DFT results

[r2SCAN+rVV10 shifted to the HSE06 gap] CsMnScS3 in Cmcm: direct-transition absorption onset at α = 1 × 10⁴ cm⁻¹ = 2.93 eV, calculated absorption threshold measured from the band-gap energy = 0.15 eV, direct-transition absorption onset at α = 10 × 10⁴ cm⁻¹ = 3.14 eV, α_direct at λ = 589 nm = 0.00 per μm, ideal PCE at 0.5 μm absorber thickness (direct transitions only) = 5.6 %
[r2SCAN shifted to the HSE06 gap + spin-orbit coupling] NaAgPbCl4 in Imma: direct-transition absorption onset at α = 1 × 10⁴ cm⁻¹ = 3.92 eV, calculated absorption threshold measured from the band-gap energy = 0.16 eV, direct-transition absorption onset at α = 10 × 10⁴ cm⁻¹ = 4.12 eV, α_direct at λ = 589 nm = 0.00 per μm, ideal PCE at 0.5 μm absorber thickness (direct transitions only) = 0.1 %
[r2SCAN shifted to the HSE06 gap] rutile SnO2 in P42/mnm: direct-transition absorption onset at α = 1 × 10⁴ cm⁻¹ = 3.62 eV, calculated absorption threshold measured from the band-gap energy = 0.78 eV, direct-transition absorption onset at α = 10 × 10⁴ cm⁻¹ = 4.84 eV, α_direct at λ = 589 nm = 0.00 per μm, ideal PCE at 0.5 μm absorber thickness (direct transitions only) = 0.7 %
[r2SCAN+rVV10 shifted to the HSE06 gap] Ca2SCl2 in R-3m: direct-transition absorption onset at α = 1 × 10⁴ cm⁻¹ = 5.43 eV, calculated absorption threshold measured from the band-gap energy = 0.57 eV, direct-transition absorption onset at α = 10 × 10⁴ cm⁻¹ = 5.46 eV, α_direct at λ = 589 nm = 0.00 per μm, ideal PCE at 0.5 μm absorber thickness (direct transitions only) = 0.0 %